At the DFT-r2SCAN level, TaRuPt2 [P4/mmm, No. 123] shows a states at the Fermi level of 0.64 per eV per atom.

According to DFT-r2SCAN, Tl2Ni3PtS6 [P-3m1, No. 164] has a mean Bader charge (Tl) of 0.58 e, a mean Bader charge (Ni) of 0.52 e, a mean Bader charge (Pt) of 0.52 e and a mean Bader charge (S) of -0.54 e.

At the DFT-r2SCAN level, Rb4Be3O5 [C2/c] shows a hole mass (along b) of 12 m_e, a hole mass (at 8° from the normal to the ab plane) of 13 m_e and a hole mass (at 8° from a) of 17 m_e.

According to r2SCAN+rVV10, (H3O)AsF6 [P-1] has a nearest neighbours (H–O) of 0.99 Å, a nearest neighbours (H–F) of 1.63 Å and a nearest neighbours (As–F) of 1.72 Å.

At the DFT-r2SCAN level, Cs3Tl2PuO6 [C2/m, No. 12] shows a site moments (Pu) of 1.15 μB.

At the DFT-r2SCAN level, V2Pd5Pt [Pbam] shows a net magnetic moment of 0.00 μB/atom.

According to DFT-r2SCAN, Co2Ni5Rh [Pbam, No. 55] has a net magnetic moment of 1.07 μB/atom.

According to DFT-r2SCAN, Nb6SbTe [Pm-3, No. 200] (remark: metallic, and in good metals electrons carry most of the heat) has a bulk over shear modulus of 1.96, a longitudinal sound speed of 5.77 km/s, a transverse sound speed of 3.18 km/s, a mean sound speed of 3.54 km/s, a Debye temperature of 400 K and a minimum lattice thermal conductivity of 0.97 W/(m K).

According to DFT-r2SCAN, Au6AlGe2 [C2/m, No. 12] has an elastic constant (C11) of 113 GPa, an elastic constant (C12) of 90.3 GPa, an elastic constant (C13) of 84.2 GPa, an elastic constant (C22) of 138 GPa, an elastic constant (C23) of 83.4 GPa and an elastic constant (C33) of 134 GPa.

At the r2SCAN+rVV10 level, C3H5N2O4PZn [P21/c, No. 14] shows an electron mass (at 7° from a) of 2.7 m_e, an electron mass (at 7° from the normal to the ab plane) of 3.2 m_e and an electron mass (along b) of 4.7 m_e.

According to r2SCAN+rVV10 shifted to the HSE06 gap, Ba3GeO [Imma, No. 74] has a refractive index at 589 nm (along a) of 2.97, a refractive index at 589 nm (along b) of 3.34 and a refractive index at 589 nm (along c) of 3.73.

According to r2SCAN+U+rVV10, RbAg2VBr6 [P1, No. 1] has a hole mass (at 3° from c) of 0.73 m_e, a hole mass (at 2° from [1−10]) of 1.3 m_e and a hole mass (at 11° from [11−1]) of 9.5 m_e.

At the DFT-r2SCAN level, ScNiRu [Imma] shows a mean Bader charge (Sc) of 1.55 e, a mean Bader charge (Ni) of -0.57 e and a mean Bader charge (Ru) of -0.98 e.

At the DFT-r2SCAN level, Ho2CrS4 [Pca21] (remark: 4f levels left out) shows an energy above hull of 24 meV/atom, a density of 5.77 g/cm³ and a net moment without 4f moments of 0.00 μB per formula unit.

At the DFT-r2SCAN level, Cu19Ge16 [P1] shows a nearest neighbours (Cu–Ge) of 2.41 Å and a nearest neighbours (Cu–Cu) of 2.42 Å.

At the DFT-r2SCAN level, Fe4Zn3 [I4/mmm, No. 139] shows a states at the Fermi level per eV per atom of its element (Fe 3d) of 0.68 and a states at the Fermi level per eV per atom of its element (Zn 3d) of 0.015.

At the DFT-r2SCAN level, La2MgIr4Ge3 [P-4m2, No. 115] shows an interband ε2 (0.5 eV) of 30, an interband ε2 (0.75 eV) of 31, an interband ε2 (1 eV) of 25, an interband ε2 (1.25 eV) of 21, an interband ε2 (1.5 eV) of 18 and an interband ε2 (2 eV) of 16.

According to r2SCAN with spin–orbit coupling, K3HTe [Pm-3m, No. 221] has a conduction spin splitting coefficient α of 0.00 eV Å.

According to DFT-HSE06, ScNbCo2Sb2 [Pmn21, No. 31] has a calculated band gap of 1.20 eV.

At the r2SCAN+U level, SrCo(CO3)2 [P-1, No. 2] shows a Neel temperature of 6.1 K, a mean field temperature of 13 K, a Curie Weiss temperature of -13 K, a magnon bandwidth of 2.2 meV, a fastest magnon speed of 1.5 km/s and a slowest magnon speed of 0.13 km/s.

According to DFT-r2SCAN, Pt3B [P2221, No. 17] has a resistivity times mean free path along worst axis of 18.0 ×10⁻¹⁶ Ω m².

According to DFT-r2SCAN, SrCa2 [Cmcm, No. 63] has a volume of 47.3 Å³/atom.

At the DFT-HSE06 level, Y4Te3Se2S2 [C2/m, No. 12] shows a calculated least direct gap of 2.13 eV, a calculated band gap with spin-orbit coupling of 1.99 eV and a calculated least direct gap with spin-orbit coupling of 2.04 eV.

According to r2SCAN+rVV10, C28H24N6 [P-1, No. 2] has a mean Bader charge (C) of 0.22 e, a mean Bader charge (H) of 0.06 e and a mean Bader charge (N) of -1.28 e.